First-principles data

compound & symmetry & theory & incompressibility [GPa] \\
\hline
Al$_{7}$Co$_{5}$ & Amm2 & EAM (force field) & 90 \\